Na1 Si1 in P-43n by r2SCAN, of the electrons alone, at long wavelengths -> refractive index (RI) 2.814, birefringence 0.000
Na2BaSn in Pmmn by DFT-PBE -> calculated bandgap 0.00 eV
Os5Cu3 in P-6m2 by DFT-r2SCAN -> bulk modulus B0 282 GPa
Au3 Ga2 K1 in P6/mmm by DFT-r2SCAN -> volume per atom 21.4 A^3/atom